Simulation summary

With HSE06, we obtain for C4H9ClN2 [C2/c] a computed least direct gap of 5.71 eV and a computed band gap with spin-orbit coupling of 5.66 eV.
With HSE06, we obtain for rhombohedral lead phosphate a computed least direct gap of 4.78 eV, a computed band gap with spin-orbit coupling of 4.14 eV and a computed least direct gap with spin-orbit coupling of 4.33 eV.
Calculations on NaNdMo2O8 [I-4] with HSE06 (remark: 4f levels left out) yield a computed least direct gap of 4.90 eV.
Calculations on AcAgHg2F8 [I-4m2] with HSE06 yield a computed least direct gap of 2.53 eV, a computed band gap with spin-orbit coupling of 2.36 eV and a computed least direct gap with spin-orbit coupling of 2.36 eV.
Calculations on monoclinic yttrium oxyhydroxide with HSE06 yield a computed least direct gap of 5.84 eV and a computed band gap with spin-orbit coupling of 5.78 eV.
With r2SCAN, we obtain for LaAuO2 [P63/mmc] a computed least direct gap of 2.95 eV and a computed band gap with spin-orbit coupling of 2.60 eV.
Calculations on WICl3 [C2/c] with HSE06 yield a computed least direct gap of 1.26 eV.
Calculations on SrCdIn2Cl6 [P4mm] with HSE06 yield a computed least direct gap of 4.55 eV and a computed band gap with spin-orbit coupling of 4.10 eV.
Calculations on KNaSe5 [Cm] with HSE06 yield a computed least direct gap of 1.55 eV and a computed band gap with spin-orbit coupling of 1.19 eV.
Calculations on BiCmV2O8 [I-4m2] with HSE06 yield a computed least direct gap of 4.47 eV and a computed band gap with spin-orbit coupling of 3.44 eV.
With HSE06, we obtain for Ag2MgSiSe4 [I-42m] a computed least direct gap of 1.86 eV and a computed band gap with spin-orbit coupling of 1.81 eV.
With GW (G0W0@r2SCAN), we obtain for Er2O2(CN2) [P-3m1] (remark: 4f levels left out) a computed least direct gap of 6.02 eV, a quasiparticle weight at valence top of 0.80 and a quasiparticle weight at conduction bottom of 0.86.